r2SCAN gives orthorhombic Zn₂HfGeO₆ (Pbca) a cell volume per atom of 13 Å³/atom.